DFT results

- Ba2Sr2Bi2S (space group I4/mmm): AM05 harmonic average of the effective mass of holes over crystal directions 0.417 m_0, max. Γ phonon freq. (computed cell) 320.8 cm-1